When a sheet of MoSSe (two layers, parallel, S over Se) is calculated with DFT-LDA (remark: doubtful), the electron affinity (EA) is 3.88 eV.